Simulation summary

Formula & Case & Functional & Total magnetic moment per cell [μB] & Maximum atom-resolved spin moment [μB] \\
\hline
α-Si₃N₄ & S replacing N (site 1 of 4), 1 in 16 & revPBE & 0.998 & 0.131 \\